Simulation summary

Compound & Space group & System & Method & Result \\
\hline
Ti₂S & P6₃/mmc & lattice parameters set to Hf₂S values & r²SCAN & average nearest-neighbour interatomic distance 2.614 angstrom; mean Ti-site bond distance (CN = 3) 2.614 angstrom \\
Cr₂Y₂B₃ & C2/m & lattice parameters set to Y₂Cr₂C₃ values & r²SCAN & average nearest-neighbour interatomic distance 2.085 angstrom; mean first-shell distance ⟨R⟩ for the B site 1.955 angstrom \\
VW₂HfO₈ & C222 & lattice parameters set to HfTi₂VO₈ values & r²SCAN & average nearest-neighbour interatomic distance 1.944 angstrom; mean W-site bond distance (CN = 6) 1.944 angstrom \\
Cd3Al2P4 & C2/c & on the lattice of Ca3Al2P4 & r²SCAN & average nearest-neighbour interatomic distance 2.479 angstrom; mean first-shell distance ⟨R⟩ for the Cd site 3.141 angstrom \\
TiAl₂MgO₆ & P3̄m1 & lattice parameters set to MgAl₂ZrO₆ values & r²SCAN & average nearest-neighbour interatomic distance 1.907 angstrom; mean Ti-site bond distance (CN = 6) 2.054 angstrom \\
Cu₃CoSc₄ & P4/mmm & -3.6% equibiaxial strain in (001), other strain components zero & PBEsol & average nearest-neighbour interatomic distance 2.677 angstrom; min. Co–1NN distance 2.627 angstrom; distance from Co to its farthest first-shell neighbor 2.627 angstrom \\
SrMgSn2O6 & R3 & on the lattice of MgCdSn2O6 & HSE06 & average nearest-neighbour interatomic distance 2.064 angstrom; mean Sr-site bond distance (CN = 6) 2.488 angstrom \\
TaRu2In & Fm-3m & +2.25% shear strain between [110] and [001] & r²SCAN & average nearest-neighbour interatomic distance 2.709 angstrom; min. Ru–1NN distance 2.707 angstrom; distance from Ru to its farthest first-shell neighbor 2.775 angstrom \\